First-principles data

| crystal | symmetry | system | functional | remark | result |
|---|---|---|---|---|---|
| Sc$_{2}$RhZn | Fm$\bar{3}$m, #225 | (110) facet, 9.2 Å thin film | r2SCAN | - | surface energy 1.41 J/m2 |
| Cu$_{2}$ZnAl$_{2}$ | Pmmn, #59 | (100) facet, 4.1 Å thin film | r2SCAN+rVV10 | doubtful | density of states within about 0.2 eV of the Fermi level 0.431 states/eV per atom |
| tetragonal SrMoO$_{4}$ | - | Hf$_{Sr}$ center, 1 out of 4 | BEEF-vdW | - | net spin moment of the cell 2 μB; largest spin moment on one atom 0.614 μB |
| BaMgSe$_{2}$O$_{8}$ | R$\bar{3}$, #148 | - | MACE-MPA-0 (machine-learned potential) | - | volume 14.6 Å³/atom |
| Y$_{4}$N$_{3}$ | Pm$\bar{3}$m, #221 | O$_{N}$ center, 1 out of 24 | BLYP | doubtful | density of states within about 0.4 eV of the Fermi level 0.351 states/eV per atom |
| Sc$_{2}$HfPd$_{3}$Ge$_{3}$ | Amm2, #38 | (010) facet, 5.8 Å thin film | r2SCAN | - | surface energy 1.82 J/m2 |
| MgScAu$_{4}$Zn$_{2}$ | R$\bar{3}$m, #166 | neutral Au$_{Zn}$ center, 32-atom host supercell, chemical potentials taken from the elemental phases | PBEsol | - | formation energy -0.11 eV |
| InNiO$_{3}$ | Pnma, #62 | - | PBEsol | doubtful: two programs disagree under PBEsol | magnetic moment 0.14 μB/atom |
| Co$_{5}$Cu$_{2}$ | C2/m, #12 | - | PBEsol | - | magnetic moment 1.13 μB/atom |
| β-MoB | - | (100) facet, 9.4 Å thin film | r2SCAN+SOC | - | work function 4.38 eV |
| Ca$_{2}$Pd$_{3}$Zn | R$\bar{3}$m, #166 | neutral V$_{Ca}$ center, 24-atom host supercell, chemical potentials taken from the elemental phases | HSE06 | doubtful: it includes the strain energy of another functional's geometry | formation energy 1.17 eV |
| Mg2PtGaO6 | R3 | neutral O vacancy (site 2 of 2), 40-atom cell, from the pure elements | HSE06 | doubtful: it includes the strain energy of another functional's geometry | formation energy 0.59 eV |
| MgYAl4 | P-3m1 | (10-10) surface, 9.5 Å film | PBEsol | - | work function 3.50 eV |
| CaRu$_{6}$P$_{4}$ | P$\bar{6}$m2, #187 | O$_{P}$ center (9-fold site), 1 out of 12 | MACE-MPA-0 (machine-learned potential) | - | substitution energy 5.78 eV |
| Ca$_{2}$Mg$_{5}$Y | I4/mmm, #139 | (100) facet, 5.3 Å thin film | r2SCAN+D3(BJ)-ATM | - | surface energy 0.83 J/m2 |
| CaWO$_{4}$ | C2/c, #15 | Ta$_{Ca}$ center, 1 out of 4 | HSE06 | - | calculated widest gap near the Fermi level 2.682 eV; calculated gap between filled and empty levels 0.000 eV |
| CuMoO$_{4}$-III | - | H$_{O}$ center (next to 1 Cu and 2 Mo), H doping level: 6.25% | r2SCAN | not the ground state | lattice constant a 4.698 Å; lattice constant b 4.850 Å; lattice constant c 5.859 Å; mean distance from the doped site to its 3 nearest neighbours 2.012 Å; change in volume per atom -0.922 % |
| La2Ir4GaAs3 | P-4m2 | neutral Ir vacancy (site 3 of 3), 30-atom cell | HSE03 | - | density of states within about 0.4 eV of the Fermi level 0.410 states/eV per atom |
| GeSi$_{5}$C$_{5}$Sn | Pm, #6 | P$_{Sn}$ center, 1 out of 4 | r2SCAN | - | lattice constant a 5.727 Å; lattice constant b 3.244 Å; lattice constant c 7.990 Å; mean distance from the doped site to its 4 nearest neighbours 1.950 Å; change in volume per atom -2.293 % |
| ZrTaC | C2/m, #12 | (110) facet, 12.1 Å thin film | r2SCAN | - | work function 2.94 eV |
| TiMo$_{6}$Al | C2/m, #12 | neutral V$_{Mo}$ center (next to 1 Al, 10 Mo and 3 Ti), 24-atom supercell | HSE06 | - | density of states within about 0.4 eV of the Fermi level 0.651 states/eV per atom |
| RuCu8 | C2/m | - | HSE06 | doubtful: a missing or small moment may come from starting with too little spin, or none | volume 12.2 Å³/atom |
| Co$_{2}$V$_{2}$O$_{7}$ | C2/m, #12 | (110) facet, 9.8 Å thin film | r2SCAN | - | surface energy 0.54 J/m2 |
| VCo$_{2}$Ga$_{3}$ | P4/mmm, #123 | (110) facet, 5.9 Å thin film | PBEsol | doubtful | surface energy 1.81 J/m2 |